Calculated properties

compound, symmetry, functional, remark, result
Ge4Se3S, Pmn21, r²SCAN, has imaginary modes, most imaginary phonon frequency -80 cm-1; highest phonon frequency 277 cm-1; highest longitudinal phonon frequency at gamma 256 cm-1
platinum silicide (Pt2Si3), P6_3/mmc, r²SCAN, has imaginary modes, most imaginary phonon frequency -25 cm-1; highest phonon frequency 411 cm-1